Simulation summary

At the LAK on r2SCAN geometries level, an O atom (bonded to 2 In and 1 Ga at 1.83 to 2.12 Å) in amorphous indium gallium oxide with an atomic In:Ga ratio of 1:1 (defect-free quenched configuration #6) (remark: such values missed their lab check; a learned potential made the glass) shows a ¹⁷O QCC (C_Q) of -2.15 MHz.
At the r²SCAN level, an O atom (bonded to 2 In and 1 Ga; to 2 In and 2 Ga without the defect; 2.18 Å from the defect) at an O vacancy (charge +2; the missing O was bonded to 1 In and 2 Ga; nearest metals In at 1.9 Å, Ga at 2.2 Å, Ga at 2.7 Å, Ga at 3.4 Å and Ga at 3.5 Å) in amorphous indium gallium zinc oxide with an atomic ratio of In:Ga:Zn = 3:2:1 (remark: such values missed their lab check; a learned potential made the glass; includes a lasting rearrangement of the glass) shows a ¹⁷O QCC (C_Q) of 4.48 MHz and an electric field gradient asymmetry parameter of 0.53.
According to r2SCAN with semicore states, an O atom (bonded to 4 In at 2.14 to 2.43 Å) in amorphous In-Ga-Zn oxide (In:Ga:Zn = 10:1:1) (defect-free, quenched sample 6) (remark: such values missed their lab check; a learned potential made the glass; the sign means little, as η is near 1) has a ¹⁷O QCC (C_Q) of -3.06 MHz.
At the LAK on r2SCAN geometries level, an O atom (bonded to 1 In and 3 Zn at 1.86 to 2.20 Å) in amorphous indium zinc oxide with an atomic In:Zn ratio of 1:3 (defect-free quenched configuration #7) (remark: such values missed their lab check; a learned potential made the glass) shows a ¹⁷O QCC (C_Q) of 3.56 MHz.
At the HSE06 on r2SCAN geometries level, an O atom (bonded to 2 In and 2 Zn; to 1 In and 2 Zn without the defect; 3.02 Å from the defect) at interstitial H (charge -1; as a hydroxyl; nearest metals In at 2.2 Å, In at 2.5 Å, Zn at 2.5 Å, In at 2.9 Å and Zn at 3.2 Å) in amorphous In-Zn oxide (In:Zn = 2:1) (remark: such values missed their lab check; a learned potential made the glass; it may ionize in a larger cell; metals trap two of the electrons, and in HSE06 such forms are almost never as stable as charge +1) shows a ¹⁷O QCC (C_Q) of -3.28 MHz.
According to HSE06 on r2SCAN geometries, an O atom (bonded to 1 Ga and 2 Zn; 3.30 Å from the defect) at an O vacancy holding two H (charge +2; as one H on metal and a hydroxyl; the missing O was bonded to 2 Ga and 1 Zn; nearest metals Ga at 1.8 Å, Ga at 2.1 Å, Zn at 2.5 Å, Ga at 2.9 Å and Ga at 3.1 Å) in amorphous gallium zinc oxide with an atomic Ga:Zn ratio of 5:1 (remark: such values missed their lab check; a learned potential made the glass) has a ¹⁷O QCC (C_Q) of 5.05 MHz.
According to r²SCAN, an O atom (bonded to 4 In; 3.34 Å from the defect) at interstitial H (charge -1; as a hydroxyl; nearest metals In at 2.6 Å, In at 2.7 Å, In at 2.7 Å, In at 2.9 Å and In at 2.9 Å) in a-In2O3 (remark: such values missed their lab check; a learned potential made the glass; metals trap two of the electrons, and in HSE06 such forms are almost never as stable as charge +1; includes a lasting rearrangement of the glass) has a ¹⁷O QCC (C_Q) of 2.18 MHz and an electric field gradient asymmetry parameter of 0.25.
According to HSE06 on r2SCAN geometries, an O atom (bonded to 2 In and 2 Zn; 3.15 Å from the defect) at an O vacancy (charge +2; the missing O was bonded to 1 Ga and 3 Zn; nearest metals Zn at 2.3 Å, Zn at 2.4 Å, Zn at 2.6 Å, Ga at 3.0 Å and Zn at 3.4 Å) in amorphous indium gallium zinc oxide with an atomic ratio of In:Ga:Zn = 2:1:3 (remark: such values missed their lab check; a learned potential made the glass) has a ¹⁷O QCC (C_Q) of 4.25 MHz.
At the LAK on r2SCAN geometries level, an O atom (bonded to 3 In and 1 Ga at 2.03 to 2.28 Å) in amorphous indium gallium oxide with an atomic In:Ga ratio of 2:1 (defect-free quenched configuration #3) (remark: such values missed their lab check; a learned potential made the glass) shows a ¹⁷O QCC (C_Q) of -1.85 MHz.
At the r²SCAN level, an O atom (bonded to 1 In and 2 Ga; 3.17 Å from the defect) at interstitial H (charge +1; as a hydroxyl; nearest metals Ga at 2.4 Å, Ga at 2.5 Å, Ga at 2.6 Å, In at 2.8 Å and Ga at 2.8 Å) in amorphous indium gallium oxide with an atomic In:Ga ratio of 1:5 (remark: such values missed their lab check; a learned potential made the glass) shows a ¹⁷O QCC (C_Q) of 5.25 MHz and an electric field gradient asymmetry parameter of 0.48.
At the LAK on r2SCAN geometries level, an O atom (neighbours Zn at 1.92 Å (which has 3 O), Zn at 1.92 Å (5 O), Zn at 1.95 Å (4 O), Zn at 1.96 Å (3 O); 2.53 Å from the defect) at an O vacancy holding one H (charge -1; as H on metal; the missing O was bonded to 4 Zn; nearest metals Zn at 1.6 Å, Zn at 1.7 Å, Zn at 1.7 Å, Zn at 2.2 Å and Zn at 3.5 Å) in amorphous gallium zinc oxide with an atomic Ga:Zn ratio of 1:5 (remark: such values missed their lab check; a learned potential made the glass; metals trap two of the electrons, and in HSE06 such forms are almost never as stable as charge +1) shows a ¹⁷O QCC (C_Q) of -1.35 MHz and an electric field gradient asymmetry parameter of 0.47.
At the r²SCAN level, an O atom (bonded to 1 In and 2 Zn; to 1 In and 3 Zn without the defect; 3.88 Å from the defect) at interstitial H (charge +1; as a hydroxyl; nearest metals Zn at 2.4 Å, Zn at 2.5 Å, Zn at 2.5 Å, In at 2.6 Å and Zn at 2.6 Å) in amorphous indium zinc oxide with an atomic In:Zn ratio of 1:2 (remark: such values missed their lab check; a learned potential made the glass) shows a ¹⁷O QCC (C_Q) of 3.80 MHz and an electric field gradient asymmetry parameter of 0.59.
At the LAK on r2SCAN geometries level, an O atom (bonded to 4 Ga at 1.86 to 2.21 Å) in amorphous In-Ga oxide (In:Ga = 1:2) (defect-free, quenched sample 8) (remark: such values missed their lab check; a learned potential made the glass) shows a ¹⁷O QCC (C_Q) of 2.61 MHz.
According to HSE06 on r2SCAN geometries, an O atom (bonded to 3 Ga and 1 Zn; 2.68 Å from the defect) at an O vacancy (charge +2; the missing O was bonded to 1 In, 1 Ga and 1 Zn; nearest metals Zn at 2.2 Å, In at 2.4 Å, Ga at 2.7 Å, Ga at 3.2 Å and Ga at 3.8 Å) in amorphous indium gallium zinc oxide with an atomic ratio of In:Ga:Zn = 1:4:1 (remark: such values missed their lab check; a learned potential made the glass) has a ¹⁷O QCC (C_Q) of 2.86 MHz.
At the LAK on r2SCAN geometries level, an O atom (bonded to 1 In and 2 Ga at 1.83 to 2.21 Å) in amorphous indium gallium zinc oxide with an atomic ratio of In:Ga:Zn = 1:2:1 (defect-free quenched configuration #5) (remark: such values missed their lab check; a learned potential made the glass) shows a ¹⁷O QCC (C_Q) of 4.14 MHz.
According to LAK on r2SCAN geometries, an O atom (bonded to 2 In and 1 Zn at 1.97 to 2.11 Å) in amorphous In-Ga-Zn oxide (In:Ga:Zn = 2:3:1) (defect-free, quenched sample 7) (remark: such values missed their lab check; a learned potential made the glass) has a ¹⁷O QCC (C_Q) of 3.43 MHz.
At the HSE06 on r2SCAN geometries level, an O atom (neighbours Ga at 1.88 Å (which has 4 O), Zn at 1.95 Å (4 O), Zn at 2.08 Å (4 O), Zn at 2.14 Å (4 O); 2.4 Å from the defect) at interstitial H (charge -1; as H on metal; nearest metals Zn at 1.6 Å, Zn at 1.8 Å, Ga at 3.1 Å, Ga at 3.1 Å and Zn at 3.3 Å) in amorphous Ga-Zn oxide (Ga:Zn = 1:1) (remark: such values missed their lab check; a learned potential made the glass; usually not the lowest form at this charge) shows a ¹⁷O QCC (C_Q) of 3.65 MHz and an electric field gradient asymmetry parameter of 0.56.
According to HSE06 on r2SCAN geometries, an O atom (bonded to 3 Ga; 3.56 Å from the defect) at an O vacancy with one H 2.7 Å away (charge -1; as H on metal; the missing O was bonded to 1 In, 1 Ga and 1 Zn; the metals nearest to the vacant site are In at 1.3 Å, Ga at 1.6 Å, Zn at 2.7 Å, In at 3.1 Å and Ga at 3.4 Å) in a-InGaZnO4 cooled at a rate of 270 × 10¹² K/s (remark: such values missed their lab check; a learned potential made the glass; metals trap two of the electrons, and in HSE06 such forms are almost never as stable as charge +1) has a ¹⁷O QCC (C_Q) of 6.39 MHz.
According to HSE06 on r2SCAN geometries, an O atom (of a hydroxyl; neighbours Zn at 2.03 Å (which has 4 O), Ga at 2.09 Å (5 O), Zn at 2.09 Å (4 O); H at 0.973 Å; 0.97 Å from the defect) at interstitial H (charge +1; as a hydroxyl; nearest metals Ga at 2.3 Å, Zn at 2.5 Å, Zn at 2.5 Å, Ga at 2.9 Å and Ga at 3.1 Å) in amorphous gallium zinc oxide with an atomic Ga:Zn ratio of 2:1 (remark: such values missed their lab check; a learned potential made the glass) has a ¹⁷O QCC (C_Q) of -5.15 MHz and an electric field gradient asymmetry parameter of 0.50.
At the HSE06 on r2SCAN geometries level, an O atom (neighbours Ga at 1.87 Å (which has 4 O), Ga at 1.87 Å (4 O), Ga at 2.10 Å (4 O); 2.22 Å from the defect) at an O vacancy holding one H (charge -1; as H on metal; the missing O was bonded to 3 Ga; nearest metals Ga at 2.0 Å, Ga at 2.0 Å, Ga at 2.6 Å, Ga at 2.7 Å and Ga at 3.0 Å) in a-Ga2O3 (remark: such values missed their lab check; a learned potential made the glass; metals trap two of the electrons; the sign means little, as η is near 1) shows a ¹⁷O QCC (C_Q) of -5.45 MHz and an electric field gradient asymmetry parameter of 1.
According to HSE06 on r2SCAN geometries, an O atom (bonded to 1 Ga and 2 Zn; 3.50 Å from the defect) at interstitial H (charge -1; as H on metal; nearest metals Ga at 1.6 Å, Ga at 2.4 Å, Zn at 3.0 Å, Zn at 3.2 Å and Zn at 3.3 Å) in amorphous gallium zinc oxide with an atomic Ga:Zn ratio of 1:2 (remark: such values missed their lab check; a learned potential made the glass; usually not the lowest form at this charge; includes a lasting rearrangement of the glass; the sign means little, as η is near 1) has a ¹⁷O QCC (C_Q) of -4.35 MHz.
According to HSE06 on r2SCAN geometries, an O atom (bonded to 4 Zn; 3.16 Å from the defect) at interstitial H (charge -1; as H on metal; nearest metals In at 1.8 Å, In at 2.7 Å, Zn at 2.9 Å, In at 2.9 Å and Zn at 3.5 Å) in amorphous indium zinc oxide with an atomic In:Zn ratio of 1:1 (remark: such values missed their lab check; a learned potential made the glass; the structure isn't a minimum in HSE06; usually not the lowest form at this charge; the sign means little, as η is near 1) has a ¹⁷O QCC (C_Q) of 2.32 MHz.
According to r²SCAN, an O atom (bonded to 3 In; to 3 In and 1 Zn without the defect; 1.53 Å from the defect) at interstitial H (charge +1; as a hydroxyl; nearest metals Zn at 2.5 Å, Zn at 2.5 Å, In at 2.7 Å, In at 2.7 Å and In at 2.8 Å) in amorphous indium zinc oxide with an atomic In:Zn ratio of 5:1 (remark: such values missed their lab check; a learned potential made the glass) has a ¹⁷O QCC (C_Q) of 2.55 MHz and an electric field gradient asymmetry parameter of 0.80.
At the LAK on r2SCAN geometries level, an O atom (bonded to 2 In and 2 Zn at 1.97 to 2.15 Å) in amorphous indium gallium zinc oxide with an atomic ratio of In:Ga:Zn = 5:1:3 (defect-free quenched configuration #6) (remark: such values missed their lab check; a learned potential made the glass) shows a ¹⁷O QCC (C_Q) of 3.30 MHz.